Simulation summary

At the r2SCAN+rVV10 level, CdC$_{6}$O$_{4}$Cl$_{2}$·3H$_{2}$O (space group C2/c, monoclinic) shows an electrons per atom (filled shells, Cd 4d) of 10, a band centre from the valence band top (filled shells, Cd 4d) of -7.04 eV, an electrons per atom (filled shells, H 1s) of 0.4, a band centre from the valence band top (filled shells, H 1s) of -8.38 eV, an electrons per atom (filled shells, C 2p) of 2.2 and a band centre from the valence band top (filled shells, C 2p) of -5.97 eV.
At the r²SCAN level, AgK$_{4}$F$_{5}$ (space group I4/m, tetragonal) shows an electrons per atom (filled shells, K 3p) of 6.0, a band centre from the valence band top (filled shells, K 3p) of -11.64 eV, an electrons per atom (filled shells, Ag 4d) of 10, a band centre from the valence band top (filled shells, Ag 4d) of -0.99 eV, an electrons per atom (filled shells, F 2p) of 5.8 and a band centre from the valence band top (filled shells, F 2p) of -2.60 eV.
At the r²SCAN level, Nb$_{2}$Ta$_{5}$Ti (space group I4/mmm, tetragonal) shows an electrons per atom (filled shells, Ti 3d) of 2.8, a band centre from the Fermi level (filled shells, Ti 3d) of -1.28 eV, an electrons per atom (filled shells, Ta 5d) of 4.0, a band centre from the Fermi level (filled shells, Ta 5d) of -1.66 eV, an electrons per atom (filled shells, Nb 4d) of 4.4 and a band centre from the Fermi level (filled shells, Nb 4d) of -1.71 eV.
According to r2SCAN+U, NaNi2(SeO4)2(OH)·H2O (space group Cm) has an electrons per atom (filled shells, O 2p) of 5.0 and a band centre from the valence band top (filled shells, O 2p) of -3.11 eV.
According to r²SCAN, Bi$_{3}$Sc$_{5}$S (space group P6$_{3}$/mcm, hexagonal) has an electrons per atom (filled shells, S 3p) of 4.8 and a band centre from the Fermi level (filled shells, S 3p) of -5.21 eV.
According to r2SCAN+rVV10, C$_{12}$H$_{6}$N$_{4}$O$_{2}$Zn (space group Pc, monoclinic) has an electrons per atom (filled shells, N 2p) of 3.3, a band centre from the valence band top (filled shells, N 2p) of -4.98 eV, an electrons per atom (filled shells, H 1s) of 0.7 and a band centre from the valence band top (filled shells, H 1s) of -6.10 eV.
According to r²SCAN, Sn$_{4}$Mg$_{3}$Ca$_{2}$ (space group Cmce, orthorhombic) has an electrons per atom (filled shells, Sn 5s) of 1.7, a band centre from the Fermi level (filled shells, Sn 5s) of -7.10 eV, an electrons per atom (filled shells, Sn 5p) of 3.6 and a band centre from the Fermi level (filled shells, Sn 5p) of -2.09 eV.
According to r2SCAN+rVV10, beta-GeTe has an electrons per atom (filled shells, Ge 4s) of 1.9, a band centre from the valence band top (filled shells, Ge 4s) of -7.71 eV, an electrons per atom (filled shells, Ge 4p) of 2.2, an electrons per atom (filled shells, Te 5s) of 1.8, a band centre from the valence band top (filled shells, Te 5s) of -11.62 eV and an electrons per atom (filled shells, Te 5p) of 4.1.